Simulation summary

Cs5ClF4 [C2/m] / r²SCAN+rVV10 shifted to the HSE06 gap / optical absorption edge at 1 μm⁻¹ (direct transitions only): 6.85 eV / calculated onset energy in excess of the band gap E_g: 0.17 eV / optical absorption edge at 10 μm⁻¹ (direct transitions only): 7.54 eV / direct absorption coefficient at 589 nm: 0.00 per μm / η_max of an ideal 0.5 μm thick solar cell (direct transitions only): 0.0 %
Ca3Ni8In4 [P6_3mc] / r²SCAN / small-sphere absorption in water over the 400–700 nm range: 21 μm²/μm³ / small-sphere absorption in water over the 700–1350 nm range: 4.8 μm²/μm³